Simulation summary

α-Al2O3 in R-3c, C on Al's site next to Cl on O's site, charge +1, spin 1/2, about C1 symmetry, nucleus: O with 1 C at 1.40 Å and 3 Al at 1.95 to 2.18 Å, 1.4 Å from the atom with the most spin by DD-PBE0 on HSE06 geometries => isotropic ¹⁷O HFCC -24.9 MHz, A$_{dip}$(¹⁷O) (A∥ = A$_{iso}$ + 2A_dip) -9.93 MHz, ¹⁷O quadrupolar coupling constant C$_{Q}$ -9.29 MHz, net unpaired spin inside the atomic Voronoi polyhedron 0.048 electrons
ordered Hf$_{0.5}$Zr$_{0.5}$O$_{2}$ in Pc, Al-on-Zr substitution complexed with an Y-on-Zr substitution, polar orthorhombic phase, Hf and Zr in alternate (001) planes, charge -1, spin 1/2, about C1 symmetry, nucleus: O with 1 Al at 1.91 Å, 1 Hf at 2.30 Å and 1 Y at 2.58 Å, with the most spin by r2SCAN on HSE06 geometries (remark: this charge is never the stable one; in a test radical the isotropic part was over 25% off the all-electron value) => isotropic ¹⁷O HFCC -90.0 MHz, A$_{dip}$(¹⁷O) (A∥ = A$_{iso}$ + 2A_dip) -105 MHz
o-hafnium oxide in Pca2$_{1}$, N-on-O substitution complexed with a N-on-O substitution, charge -1, spin 1/2, on the O site with 3 Hf at a mean 2.10 Å and the O site with 4 Hf at a mean 2.18 Å, about C1 symmetry, nucleus: O with 3 Hf at 2.02 to 2.16 Å, 2.71 Å from the atom with the most spin by HSE06 (remark: this charge is never the stable one; the electron may be partly the host's own) => isotropic ¹⁷O HFCC -9.23 MHz, A$_{dip}$(¹⁷O) (A∥ = A$_{iso}$ + 2A_dip) -5.25 MHz, ¹⁷O quadrupolar coupling constant C$_{Q}$ 1.88 MHz, quadrupole asymmetry parameter 0.49, net unpaired spin inside the atomic Voronoi polyhedron 0.029 electrons, site-projected net spin of s character (PAW sphere) 0.001 electrons
monoclinic zirconia, Cr-on-Zr substitution, charge 0, spin 1, about C1 symmetry, nucleus: O with 3 Zr at 2.06 to 2.15 Å, 2.8 Å from the atom with the most spin by DD-PBE0 on HSE06 geometries => isotropic ¹⁷O HFCC -2.46 MHz, A$_{dip}$(¹⁷O) (A∥ = A$_{iso}$ + 2A_dip) -1.09 MHz, ¹⁷O quadrupolar coupling constant C$_{Q}$ 1.99 MHz, net unpaired spin inside the atomic Voronoi polyhedron 0.009 electrons